Simulation summary

gaseous Ir(CO)(N2)⁻ (singlet, anion of: carbonyl(dinitrogen)iridium) was studied in ωB97X-D3(BJ), where its Hirshfeld charge on the Ir atom equals -0.44 e, its Hirshfeld charge on the carbonyl ligand equals -0.35 e and its Hirshfeld charge on the dinitrogen ligand equals -0.22 e.